DFT (PBEsol) gives zinc-blende gallium(III) arsenide (F4̄3m, cubic) a theoretical band gap of 0.42 eV. Experimentally, it has a band gap of 1.4 eV (cubic, 298 K). mBJ gives ordered Sc₀.₇₅Al₀.₂₅N (Pmmm, orthorhombic) a theoretical band gap of 1.16 eV. HSE06 hybrid DFT predicts that a sheet of Ge4TeSe3 has a theoretical band gap of 1.46 eV. DFT (PBEsol) predicts that SnSi₂Ge₃ (Imm2, orthorhombic) has a theoretical band gap of 0.21 eV.